Simulation summary

## Ni solute at the (11-23)[1-100] symmetrical tilt grain boundary in hcp Ru, 1 solute atom per 0.83 nm²
RPBE results
remark: the same calculation in r2SCAN missed its lab check
minimum segregation energy over all sites, relative to a substitutional site in bulk Ru (negative if bound): -0.36 eV